Relaxed structures from a DFT study of these cases:
- an N dangling bond (backed by two Ga and one Al) with added F near the interface of Si3N4 on the polar faces of Al0.25Ga0.75N
- an N dangling bond (backed by two Ga and one Al) near the interface of Si3N4 on the polar faces of Al0.25Ga0.75N

They can include metastable forms and reference structures, such as a clean host or a free molecule. Learned potentials proposed many of the starting structures, and made any amorphous part.

A periodic cell (Al20FGa55H20N146Si50, net moment 2 μB), relaxed in r2SCAN:
292
Lattice="11.4786 0 0 -0.4415 11.4701 0 -0.3003 -0.2072 23.7841" pbc="T T T"
H 7.24 10.322 0.014
N 10.2 1.211 0.474
N 0.041 6.629 0.545
N 9.173 4.418 0.683
N 7 1.985 0.801
N 3.825 2.705 0.844
N 0.748 3.525 0.837
N 6.087 5.012 0.789
N 10.544 9.692 0.84
N 8.31 7.373 0.923
N 4.332 11.11 0.852
N 1.638 0.418 1.003
N 3.085 5.799 0.992
N 2.041 8.889 0.979
N 7.46 10.431 0.996
Ga 8.744 2.506 1.244
N 5.26 8.011 1.232
Ga 10.142 7.86 1.335
Al 9.233 10.981 1.309
Ga 6.524 0.285 1.437
Al 0.396 1.69 1.361
Ga 5.684 3.175 1.406
Ga 10.948 4.875 1.401
Ga 1.768 7.042 1.429
Ga 3.389 0.883 1.459
Ga 2.574 4.071 1.463
Ga 7.83 5.577 1.453
Al 4.762 6.231 1.486
Ga 3.879 9.337 1.51
Al 0.803 10.192 1.48
Ga 7.016 8.648 1.56
N 9.218 10.943 3.235
N 0.352 1.759 3.28
N 8.79 2.518 3.261
N 10.961 4.846 3.316
N 10.101 7.842 3.301
N 6.529 0.209 3.394
N 3.482 0.957 3.412
N 5.658 3.314 3.37
N 2.57 4.051 3.416
N 7.821 5.546 3.378
N 4.811 6.301 3.416
N 1.728 7.1 3.417
N 0.838 10.089 3.377
N 6.963 8.619 3.482
N 3.877 9.329 3.478
Ga 1.679 0.455 3.942
Ga 10.092 1.243 3.946
Ga 6.997 2.011 3.939
Ga 10.526 9.652 3.948
Ga 3.9 2.751 4.001
Ga 0.798 3.519 3.974
Ga 9.2 4.285 3.956
Al 6.089 5.043 3.991
Al 3.031 5.817 3.955
Ga -0.044 6.605 4.008
Ga 8.334 7.338 3.988
Al 5.207 8.08 4.006
Al 2.127 8.859 4.02
Ga 7.452 10.443 3.984
Ga 4.341 11.142 4.047
N 1.688 0.461 5.914
N 10.095 1.224 5.902
N 6.987 1.956 5.915
N 3.892 2.748 5.946
N 0.772 3.541 5.931
N 9.252 4.295 5.909
N 6.108 5.034 5.876
N 2.993 5.834 5.876
N 8.335 7.352 5.925
N 5.191 8.121 5.899
N 2.152 8.846 5.923
N 10.525 9.648 5.899
N 7.42 10.454 5.938
N -0.038 6.552 5.959
N 4.366 11.13 6.006
Al 6.544 0.211 6.539
Ga 8.759 2.495 6.517
Ga 5.668 3.252 6.543
Ga 2.566 4.043 6.537
Al 10.979 4.796 6.531
Ga 7.873 5.551 6.504
Ga 4.774 6.315 6.521
Al 1.715 7.089 6.504
Ga 10.109 7.869 6.542
Ga 6.972 8.638 6.504
Al 3.891 9.36 6.522
Ga 3.451 0.96 6.573
Ga 0.38 1.735 6.568
Ga 0.824 10.143 6.558
Ga 9.206 10.914 6.552
N 6.536 0.209 8.445
N 10.991 4.782 8.427
N 7.826 5.546 8.441
N 1.725 7.086 8.394
N 3.922 9.321 8.417
N 3.42 0.996 8.539
N 0.415 1.695 8.541
N 8.757 2.495 8.461
N 5.629 3.276 8.504
N 2.609 3.997 8.499
N 4.826 6.306 8.485
N 10.106 7.904 8.483
N 6.944 8.618 8.452
N 0.844 10.186 8.533
N 9.212 10.91 8.503
Ga 9.198 4.304 9.03
Ga -0.041 6.595 9.029
Ga 8.313 7.353 9.014
Al 5.221 8.083 9.027
Ga 10.087 1.229 9.115
Ga 6.981 1.991 9.093
Al 3.897 2.747 9.11
Ga 0.839 3.509 9.139
Al 6.106 5.025 9.052
Ga 3.021 5.805 9.093
Ga 2.154 8.85 9.109
Ga 7.428 10.4 9.082
Ga 4.307 11.126 9.063
Al 1.716 0.448 9.175
Ga 10.558 9.687 9.191
N 6.129 4.993 10.948
N 8.344 7.372 10.923
N 5.21 8.077 10.915
N 3.903 2.755 11.015
N 9.194 4.304 10.953
N 2.965 5.828 11.048
N -0.017 6.632 10.952
N 7.433 10.401 11.044
N 4.262 11.04 11.007
N 1.687 0.448 11.103
N 10.07 1.288 11.059
N 7.04 1.973 11.067
N 0.819 3.487 11.143
N 2.18 8.794 11.078
N 10.559 9.746 11.21
Ga 10.965 4.859 11.525
Ga 6.467 0.156 11.579
Al 8.787 2.571 11.576
Ga 5.674 3.221 11.626
Ga 7.863 5.612 11.577
Ga 4.785 6.265 11.551
Ga 10.099 7.893 11.596
Ga 6.983 8.588 11.555
Al 3.928 9.258 11.6
Ga 3.477 0.954 11.715
Al 0.351 1.699 11.66
Al 1.669 7.062 11.67
Ga 2.605 4.044 11.777
Ga 9.133 11.015 11.753
Ga 0.944 10.106 11.858
H 0.226 1.518 13.241
H 3.729 1.117 13.293
N 6.104 -0.001 13.411
N 8.942 2.939 13.38
N 10.787 5.193 13.45
N 6.978 8.271 13.441
N 8.068 5.76 13.493
N 4.999 6.101 13.453
N 1.4 7.131 13.546
N 9.994 7.806 13.488
N 4.06 8.684 13.548
N 5.583 3.135 13.74
N 2.966 4.254 13.679
N 9.035 -0.015 13.791
N 1.578 9.82 13.796
H 6.559 3.386 13.943
H -0.024 4.526 13.868
Si 9.142 4.557 13.932
H 4.263 9.619 13.942
Si 8.395 7.405 13.995
Si 5.489 7.614 14.037
Si -0.216 6.829 14.111
Si 4.579 4.65 14.225
H 0.447 2.667 14.294
Si 2.387 8.334 14.305
H 9.338 10.964 14.345
Si 5.633 1.333 14.435
Si 6.971 11.168 14.468
Si 8.852 1.709 14.551
N 0.547 3.401 15.01
N 7.277 1.371 15.131
Si 0.902 10.611 15.08
Si 2.157 3.919 15.15
N 1.544 0.814 15.357
N 10.678 10.663 15.501
N 9.188 4.315 15.601
N 3.354 2.77 15.735
N 5.692 7.64 15.745
N 8.467 7.846 15.697
N 4.673 0.488 15.758
N 10.101 1.836 15.756
N 6.586 10.161 15.762
N -0.381 6.777 15.859
Si 10.603 3.459 16.032
N 4.722 4.84 15.95
N 2.814 8.032 15.989
Si -0.088 0.815 16.119
Si 3.041 1.178 16.126
H 9.028 5.111 16.204
N 1.957 5.249 16.279
Si 7.04 8.577 16.278
Si 9.806 7.576 16.735
Si 4.379 7.922 16.743
N 1.287 10.025 16.706
Si 4.582 3.353 16.845
Si 5.284 10.867 16.766
H 6.477 2.083 16.879
Si 0.488 5.744 17.012
Si 3.455 5.387 17.079
Si -0.363 10.2 17.121
Si 2.503 9.155 17.402
N 4.244 9.58 17.354
N 5.763 2.39 17.546
N 11.062 4.209 17.469
H 6.804 6.041 17.692
N -0.13 0.32 17.836
N 2.626 1.359 17.776
N 10.303 8.915 17.759
N 9.394 6.433 17.93
N 6.901 0.132 17.979
N 4.066 6.7 17.95
N 7.098 8.761 17.983
N 3.538 3.979 18.067
H 2.023 0.641 18.152
H 8.765 2.133 18.446
N 0.588 6.729 18.438
Si 7.926 5.996 18.643
Si 7.4 10.362 18.69
Si 2.709 2.707 18.838
Si 10.052 3.887 18.913
Si 5.981 1.307 18.976
N 9.643 2.204 18.955
N 2.058 8.835 19.097
N 8.351 4.437 19.2
Si 10.555 6.505 19.224
Si 10.372 0.689 19.261
N 8.994 10.676 19.321
Si 10.103 9.294 19.46
Si 6.51 8.13 19.559
N 5.049 0.028 19.73
Si 4.282 6.307 19.689
N 1.302 3.055 19.806
Si 1.593 7.276 19.77
N 10.919 4.976 19.939
N 5.404 4.9 20.043
N 3.786 2.263 20.061
N 2.563 5.876 20.11
N 7.501 6.864 20.097
N 4.905 7.948 20.094
N 6.679 9.765 20.13
N 6.412 2.507 20.204
N 9.894 7.777 20.152
N 2.092 0.363 20.26
Si 7.098 4.082 20.302
Si 1.692 10.11 20.276
N -0.034 9.894 20.39
Si 1.127 4.669 20.464
Si 4.89 3.335 20.634
Si 4.848 9.844 20.561
Si 3.762 0.598 20.687
Si 1.122 1.619 20.884
H -0.388 10.697 20.928
N 10.982 0.954 20.977
N 3.175 10.112 21.201
Si 8.697 7.392 21.321
N 0.704 7.382 21.399
H 0.17 8.25 21.36
Si 7.264 10.123 21.749
N 8.383 0.308 21.992
N 7.344 4.341 22.042
N 0.784 4.839 22.183
N 9.551 6.047 22.217
N 8.22 8.775 22.158
N 5.565 10.25 22.173
H 7.57 0.838 22.328
N 4.536 3.587 22.299
N 4.006 0.826 22.386
Si 9.81 1.275 22.359
N 1.652 2.282 22.392
N 10.11 3.053 22.377
H 5.42 6.126 22.433
Si -0.155 6.254 22.502
Si 8.957 4.421 22.692
Si 5.752 4.738 22.819
Si 3.432 2.337 22.902
Si 0.374 3.355 22.894
Si 4.021 10.627 22.852
F 3.678 8.944 23.183
H 10.219 9.467 23.599
H 7.944 7.322 23.696
H 1.837 8.661 23.748

A periodic cell (Al20FGa55H20N146Si50, charge +1, net moment 1 μB), relaxed in r2SCAN:
292
Lattice="11.4786 0 0 -0.4415 11.4701 0 -0.3003 -0.2072 23.7841" pbc="T T T"
H 7.231 10.322 0.004
N 10.19 1.203 0.468
N 0.038 6.632 0.539
N 9.17 4.41 0.676
N 6.982 1.98 0.781
N 3.826 2.715 0.832
N 0.743 3.52 0.836
N 6.081 5.024 0.765
N 2.116 8.897 0.842
N 10.549 9.679 0.811
N 4.297 11.075 0.77
N 1.627 0.415 0.939
N 8.29 7.367 0.905
N 3.084 5.793 0.951
N 5.197 8.037 1.016
N 7.452 10.425 0.985
Ga 8.734 2.498 1.236
Ga 10.131 7.855 1.322
Al 9.237 10.969 1.297
Ga 6.525 0.279 1.422
Ga 3.349 0.897 1.431
Al 0.395 1.677 1.35
Ga 5.681 3.184 1.399
Ga 10.946 4.871 1.398
Ga 7.827 5.569 1.443
Ga 1.785 7.047 1.377
Al 0.824 10.187 1.405
Ga 2.564 4.086 1.461
Al 4.741 6.221 1.474
Ga 7 8.641 1.531
Ga 3.853 9.367 1.54
N 8.78 2.512 3.248
N 9.211 10.933 3.219
N 0.347 1.75 3.267
N 10.956 4.842 3.31
N 10.088 7.838 3.284
N 0.847 10.073 3.318
N 6.514 0.204 3.369
N 3.48 0.952 3.38
N 5.651 3.318 3.358
N 2.564 4.05 3.409
N 7.814 5.543 3.366
N 4.812 6.32 3.385
N 1.725 7.11 3.375
N 6.93 8.608 3.439
N 3.878 9.326 3.452
Ga 1.672 0.441 3.914
Ga 10.085 1.236 3.933
Ga 6.989 2.011 3.928
Ga 9.193 4.282 3.947
Al 3.025 5.822 3.93
Ga 10.532 9.646 3.92
Ga 3.892 2.75 3.989
Ga 0.792 3.512 3.965
Al 6.08 5.049 3.979
Ga -0.046 6.606 3.988
Ga 8.32 7.337 3.97
Al 5.201 8.074 4.021
Al 2.115 8.853 4.007
Ga 7.442 10.432 3.962
Ga 4.333 11.151 4.044
N 1.683 0.454 5.89
N 10.087 1.221 5.888
N 6.979 1.952 5.901
N 3.885 2.744 5.934
N 0.765 3.537 5.922
N 9.243 4.294 5.899
N 6.097 5.036 5.864
N 2.987 5.837 5.856
N -0.042 6.552 5.941
N 8.324 7.355 5.908
N 5.181 8.122 5.899
N 2.149 8.845 5.906
N 10.524 9.646 5.875
N 7.411 10.448 5.916
N 4.359 11.126 5.993
Al 6.539 0.207 6.529
Ga 8.753 2.493 6.507
Ga 5.661 3.251 6.532
Ga 2.559 4.043 6.522
Al 10.972 4.796 6.519
Ga 7.865 5.551 6.494
Ga 4.763 6.312 6.518
Al 1.709 7.088 6.494
Ga 10.103 7.868 6.524
Ga 6.968 8.637 6.501
Al 3.881 9.36 6.523
Ga 0.818 10.141 6.546
Ga 9.201 10.91 6.534
Ga 3.441 0.958 6.563
Ga 0.374 1.73 6.552
N 6.53 0.207 8.435
N 10.983 4.783 8.418
N 7.818 5.546 8.432
N 1.719 7.085 8.387
N 6.937 8.617 8.447
N 3.913 9.321 8.415
N 3.413 0.993 8.53
N 0.41 1.692 8.529
N 8.751 2.494 8.452
N 5.623 3.275 8.496
N 2.603 3.997 8.49
N 4.817 6.306 8.483
N 10.098 7.903 8.469
N 0.838 10.184 8.522
N 9.205 10.908 8.489
Ga 9.191 4.303 9.022
Al 6.1 5.025 9.045
Ga -0.049 6.595 9.022
Ga 8.307 7.352 9.008
Al 5.214 8.083 9.024
Ga 10.08 1.227 9.104
Ga 6.977 1.988 9.083
Al 3.891 2.744 9.096
Ga 0.83 3.507 9.123
Ga 3.012 5.804 9.087
Ga 2.144 8.85 9.107
Ga 7.423 10.399 9.075
Ga 4.302 11.125 9.059
Al 1.708 0.445 9.167
Ga 10.55 9.684 9.18
N 9.187 4.305 10.948
N 6.122 4.994 10.947
N -0.024 6.634 10.948
N 8.336 7.373 10.919
N 5.203 8.076 10.916
N 3.9 2.75 11.008
N 7.428 10.401 11.039
N 4.258 11.038 11.004
N 1.679 0.445 11.098
N 10.064 1.288 11.053
N 7.035 1.971 11.061
N 0.813 3.488 11.136
N 2.96 5.824 11.054
N 2.172 8.793 11.079
N 10.552 9.745 11.202
Ga 10.955 4.861 11.519
Ga 4.782 6.266 11.547
Ga 6.463 0.154 11.575
Al 8.782 2.571 11.573
Ga 5.672 3.22 11.609
Ga 7.859 5.615 11.575
Ga 10.09 7.894 11.593
Ga 6.978 8.589 11.553
Al 3.919 9.258 11.599
Ga 3.47 0.946 11.709
Al 0.344 1.698 11.654
Ga 2.602 4.032 11.742
Al 1.659 7.062 11.671
Ga 9.128 11.015 11.744
Ga 0.932 10.105 11.856
H 0.225 1.533 13.237
H 3.716 1.117 13.286
N 6.107 0 13.412
N 8.929 2.943 13.383
N 10.771 5.201 13.447
N 6.969 8.278 13.444
N 8.052 5.767 13.498
N 4.983 6.108 13.459
N 9.983 7.812 13.489
N 1.399 7.116 13.555
N 4.047 8.686 13.554
N 5.587 3.135 13.746
N 2.989 4.239 13.694
N 9.034 -0.012 13.795
N 1.556 9.806 13.811
H 6.571 3.373 13.929
H -0.042 4.532 13.861
Si 9.129 4.563 13.933
H 4.247 9.622 13.946
Si 8.386 7.414 14.004
Si 5.479 7.629 14.043
Si -0.229 6.835 14.114
Si 4.62 4.652 14.24
H 0.448 2.675 14.29
Si 2.377 8.331 14.319
H 9.336 10.964 14.345
Si 5.644 1.331 14.435
Si 6.972 11.166 14.473
Si 8.85 1.711 14.555
N 0.536 3.416 15.002
N 7.275 1.371 15.141
Si 0.891 10.598 15.101
Si 2.126 3.954 15.169
N 1.531 0.807 15.353
N 10.669 10.656 15.527
N 9.183 4.324 15.604
N 4.661 0.503 15.749
N 3.32 2.796 15.727
N 8.459 7.859 15.709
N 10.101 1.844 15.759
N 5.683 7.655 15.752
N 6.582 10.174 15.779
N -0.391 6.799 15.866
Si 10.597 3.47 16.033
N 4.734 4.847 15.959
N 2.804 8.044 16.008
Si -0.1 0.813 16.128
Si 3.027 1.18 16.108
H 9.021 5.121 16.206
N 1.951 5.293 16.261
Si 7.032 8.588 16.295
Si 4.37 7.945 16.749
N 1.283 10.03 16.741
Si 9.798 7.593 16.751
Si 5.275 10.879 16.772
H 6.443 2.08 16.919
Si 4.569 3.371 16.856
Si 0.482 5.775 17.017
Si 3.451 5.422 17.066
Si -0.367 10.206 17.149
N 4.237 9.598 17.363
N 11.075 4.223 17.465
Si 2.503 9.175 17.453
N 5.708 2.372 17.569
H 6.814 6.051 17.692
N 2.598 1.376 17.758
N 10.297 8.925 17.788
N -0.13 0.33 17.854
N 9.399 6.442 17.944
N 6.857 0.131 18.017
N 3.49 4.007 18.035
N 4.066 6.719 17.957
N 7.082 8.773 18.003
H 1.955 0.673 18.102
N 0.601 6.763 18.445
H 8.743 2.149 18.512
Si 7.927 5.998 18.653
Si 7.377 10.368 18.725
Si 2.669 2.736 18.796
Si 10.063 3.896 18.91
Si 5.92 1.279 19.01
N 9.651 2.215 18.966
N 8.358 4.433 19.193
Si 10.564 6.523 19.234
N 2.109 8.857 19.181
Si 10.367 0.696 19.274
N 8.984 10.684 19.345
Si 10.111 9.307 19.495
Si 6.506 8.136 19.576
Si 4.284 6.298 19.692
N 4.978 -0.049 19.786
N 1.298 3.039 19.814
Si 1.606 7.279 19.797
N 10.932 4.987 19.932
N 3.82 2.308 19.963
N 5.424 4.903 19.997
N 2.567 5.867 20.117
N 7.499 6.87 20.104
N 4.898 7.943 20.124
N 6.404 2.479 20.219
N 9.898 7.784 20.173
N 6.65 9.767 20.163
N 2.141 0.337 20.335
Si 7.12 4.042 20.295
N -0.022 9.899 20.443
Si 1.723 10.08 20.421
Si 1.127 4.664 20.472
Si 3.774 0.743 20.645
Si 4.898 3.375 20.608
Si 4.795 9.764 20.654
Si 1.128 1.605 20.903
N 10.991 0.946 20.989
H -0.384 10.709 20.964
Si 8.693 7.391 21.328
N 0.706 7.376 21.411
H 0.169 8.243 21.372
N 3.146 9.91 21.506
Si 7.267 10.125 21.763
N 8.376 0.31 21.992
N 7.359 4.299 22.03
N 0.778 4.838 22.184
N 9.545 6.039 22.215
N 8.213 8.774 22.169
N 5.548 10.237 22.229
H 7.566 0.855 22.311
N 4.061 0.951 22.324
N 4.51 3.647 22.262
H 5.525 6.109 22.345
Si 9.81 1.27 22.369
N 1.667 2.306 22.388
N 10.116 3.046 22.374
Si -0.163 6.25 22.503
Si 8.961 4.408 22.686
Si 5.774 4.742 22.793
Si 4.054 10.84 22.803
Si 3.42 2.42 22.894
Si 0.371 3.357 22.896
F 4.71 7.862 23.346
H 1.921 8.67 23.607
H 10.194 9.447 23.57
H 7.931 7.31 23.677

A periodic cell (Al20FGa55H20N146Si50, charge +2), relaxed in r2SCAN:
292
Lattice="11.4786 0 0 -0.4415 11.4701 0 -0.3003 -0.2072 23.7841" pbc="T T T"
N 10.241 1.186 0.465
N 0.055 6.605 0.534
N 7.011 1.966 0.738
N 9.182 4.398 0.691
N 6.077 4.993 0.744
N 3.856 2.679 0.806
N 10.579 9.668 0.82
N 4.282 11.039 0.765
N 1.718 0.371 0.875
N 0.767 3.504 0.851
N 3.105 5.777 0.918
N 8.306 7.353 0.905
N 2.123 8.854 0.875
N 7.448 10.392 0.917
N 5.253 8.036 1.021
Ga 8.76 2.487 1.249
Al 0.447 1.646 1.333
Ga 10.157 7.837 1.327
Al 9.254 10.949 1.284
Ga 6.547 0.271 1.379
Ga 5.711 3.16 1.4
Ga 10.963 4.855 1.415
Ga 7.831 5.553 1.443
Ga 1.794 7.011 1.394
Al 0.851 10.155 1.426
Ga 3.361 0.934 1.547
Ga 2.591 4.08 1.46
Al 4.756 6.209 1.458
Ga 7.039 8.624 1.583
Ga 3.861 9.31 1.564
N 0.388 1.719 3.246
N 8.799 2.501 3.24
N 9.218 10.924 3.199
N 6.527 0.193 3.327
N 5.672 3.307 3.346
N 10.974 4.827 3.317
N 10.11 7.827 3.283
N 0.866 10.076 3.327
N 3.497 0.952 3.434
N 2.59 4.043 3.4
N 7.827 5.537 3.359
N 4.829 6.321 3.365
N 1.742 7.096 3.38
N 6.96 8.607 3.468
N 3.899 9.315 3.46
Ga 10.111 1.226 3.928
Ga 7.007 1.997 3.934
Al 3.044 5.818 3.947
Ga 10.543 9.639 3.927
Ga 1.684 0.426 3.975
Ga 3.918 2.762 4.021
Ga 0.815 3.496 3.967
Ga 9.207 4.274 3.955
Al 6.097 5.046 3.98
Ga -0.029 6.594 4.002
Ga 8.347 7.326 3.989
Al 5.225 8.067 4.038
Al 2.129 8.843 4.02
Ga 7.459 10.436 3.977
Ga 4.365 11.136 4.061
N 1.698 0.455 5.919
N 10.105 1.223 5.879
N 6.991 1.95 5.895
N 3.902 2.75 5.947
N 0.779 3.535 5.917
N 9.253 4.294 5.897
N 6.109 5.038 5.858
N 3.002 5.839 5.859
N -0.029 6.555 5.944
N 8.34 7.356 5.914
N 5.196 8.125 5.904
N 2.162 8.85 5.91
N 10.537 9.65 5.875
N 7.424 10.458 5.918
N 4.377 11.129 5.996
Al 6.554 0.213 6.549
Ga 8.767 2.493 6.515
Ga 5.68 3.257 6.548
Ga 2.569 4.048 6.538
Al 10.984 4.798 6.525
Ga 7.877 5.554 6.505
Ga 4.779 6.315 6.532
Al 1.721 7.092 6.505
Ga 10.116 7.872 6.54
Ga 6.984 8.643 6.513
Al 3.895 9.363 6.538
Ga 9.216 10.916 6.547
Ga 3.46 0.963 6.586
Ga 0.384 1.736 6.575
Ga 0.828 10.139 6.573
N 6.539 0.221 8.445
N 10.991 4.795 8.418
N 7.828 5.562 8.434
N 1.723 7.102 8.388
N 3.922 9.338 8.422
N 3.426 1.006 8.542
N 0.418 1.703 8.54
N 8.758 2.505 8.455
N 5.636 3.289 8.5
N 2.61 4.01 8.491
N 4.83 6.323 8.483
N 10.106 7.918 8.477
N 6.949 8.634 8.45
N 0.846 10.198 8.539
N 9.215 10.92 8.494
Ga 9.197 4.318 9.032
Ga -0.043 6.609 9.034
Ga 8.316 7.367 9.024
Al 5.226 8.103 9.034
Ga 10.086 1.24 9.119
Ga 6.983 2.001 9.106
Al 3.901 2.765 9.109
Ga 0.836 3.524 9.138
Al 6.111 5.041 9.056
Ga 3.019 5.823 9.09
Ga 2.155 8.861 9.123
Ga 7.432 10.414 9.091
Ga 4.314 11.139 9.08
Al 1.72 0.461 9.187
Ga 10.557 9.698 9.201
N 6.127 5.021 10.945
N 8.339 7.399 10.934
N 5.214 8.115 10.918
N 3.902 2.78 11.011
N 9.183 4.33 10.954
N 2.962 5.858 11.03
N -0.028 6.658 10.956
N 7.434 10.424 11.049
N 4.266 11.065 11.025
N 1.699 0.472 11.127
N 10.066 1.307 11.062
N 7.034 1.987 11.079
N 0.807 3.508 11.133
N 2.18 8.817 11.088
N 10.558 9.768 11.221
Ga 10.954 4.881 11.525
Ga 4.782 6.305 11.534
Ga 6.474 0.168 11.612
Al 8.781 2.595 11.578
Ga 5.674 3.254 11.631
Ga 7.853 5.643 11.593
Ga 10.089 7.917 11.619
Ga 6.984 8.617 11.574
Al 3.926 9.281 11.617
Ga 3.496 0.99 11.701
Al 0.346 1.723 11.665
Al 1.663 7.08 11.673
Ga 2.59 4.077 11.761
Ga 9.128 11.037 11.763
Ga 0.944 10.124 11.875
H 0.206 1.528 13.242
H 3.895 1.195 13.319
N 6.083 -0.033 13.446
N 8.929 2.973 13.381
N 5.005 6.172 13.426
N 10.77 5.221 13.451
N 8.053 5.811 13.518
N 1.38 7.155 13.544
N 9.976 7.846 13.521
N 6.978 8.348 13.474
N 2.925 4.317 13.632
N 4.05 8.716 13.573
N 5.561 3.195 13.713
N 8.992 0.013 13.823
N 1.583 9.834 13.82
H 6.531 3.441 13.945
H -0.038 4.553 13.861
Si 9.123 4.595 13.935
Si 8.375 7.458 14.037
Si 5.493 7.666 14.05
H 4.233 9.659 13.954
Si 4.526 4.724 14.149
Si -0.229 6.854 14.109
H 0.425 2.667 14.261
Si 2.377 8.334 14.312
Si 5.534 1.347 14.383
H 9.304 10.994 14.36
Si 8.809 1.741 14.542
Si 6.934 11.204 14.533
N 0.54 3.39 14.988
N 7.22 1.423 15.122
Si 2.159 3.917 15.093
Si 0.888 10.603 15.102
N 1.51 0.812 15.356
N 10.66 10.656 15.512
N 9.182 4.332 15.603
N 3.381 2.764 15.667
N 4.637 0.513 15.793
N 10.06 1.844 15.764
N 5.702 7.706 15.771
N 8.434 7.913 15.762
N 4.654 4.942 15.867
N -0.396 6.789 15.861
N 6.592 10.275 15.926
Si 10.598 3.461 16
N 2.783 7.978 16.007
Si -0.125 0.816 16.103
Si 3.006 1.205 16.101
H 9.037 5.125 16.213
N 1.931 5.215 16.275
Si 7.014 8.655 16.378
H 6.617 2.272 16.615
Si 4.601 3.44 16.686
Si 9.806 7.6 16.737
Si 4.36 7.919 16.738
N 1.262 10.005 16.746
Si 5.16 10.891 16.813
Si 3.43 5.412 17.042
Si 0.475 5.731 16.986
Si -0.387 10.208 17.131
N 5.963 2.673 17.318
N 4.186 9.562 17.325
Si 2.474 9.111 17.423
N 11.054 4.191 17.455
N 2.558 1.338 17.742
H 6.806 6.113 17.727
N -0.171 0.322 17.841
N 10.269 8.933 17.77
N 9.41 6.446 17.929
N 3.617 3.982 18.023
N 4.079 6.686 17.967
H 1.859 0.69 18.079
H 8.991 2.122 18.149
N 6.961 8.863 18.134
N 6.543 0.2 18.243
N 0.603 6.702 18.417
Si 2.822 2.677 18.724
Si 7.949 6.053 18.652
Si 6.028 1.772 18.764
Si 7.224 10.477 18.847
N 9.629 2.204 18.944
Si 10.069 3.885 18.9
N 2.092 8.728 19.149
N 8.411 4.513 19.232
Si 10.592 6.461 19.211
Si 10.353 0.691 19.269
N 8.911 10.694 19.372
Si 10.117 9.29 19.457
N 4.278 2.018 19.624
Si 4.256 6.198 19.669
Si 6.432 8.124 19.668
Si 1.58 7.214 19.773
N 1.607 3.025 19.902
N 11.005 4.911 19.925
N 3.769 10.569 19.872
N 5.443 4.867 20.02
N 2.569 5.817 20.109
N 7.501 6.891 20.143
N 9.945 7.747 20.137
N 6.588 2.563 20.182
Si 1.849 10.1 20.243
N 2.135 0.375 20.348
Si 7.175 4.173 20.329
N 4.839 7.798 20.256
N 0.037 9.918 20.295
N 6.647 9.745 20.354
Si 3.818 0.577 20.495
Si 1.221 4.636 20.475
Si 5.012 3.287 20.57
Si 1.151 1.61 20.913
Si 4.328 9.355 20.936
H -0.3 10.68 20.885
N 10.996 0.994 20.965
Si 8.793 7.338 21.314
N 0.72 7.333 21.395
H 0.233 8.23 21.363
N 5.822 10.047 21.628
Si 7.616 10.074 21.775
N 8.466 0.277 22.03
N 2.885 9.555 21.981
N 7.355 4.359 22.066
N 3.999 0.862 22.221
N 4.513 3.511 22.186
N 0.829 4.81 22.184
N 9.589 5.994 22.201
N 8.48 8.74 22.208
H 5.338 6.037 22.34
H 7.619 0.753 22.359
Si 9.872 1.286 22.387
N 1.649 2.258 22.434
N 10.128 3.05 22.398
Si -0.119 6.22 22.496
Si 8.974 4.403 22.713
Si 5.736 4.706 22.779
Si 3.391 2.361 22.877
Si 0.386 3.356 22.917
Si 3.346 10.849 22.975
F 5.008 7.996 23.341
H 1.94 8.625 23.638
H 10.238 9.418 23.58
H 7.95 7.291 23.68
H 6.923 10.016 23.725
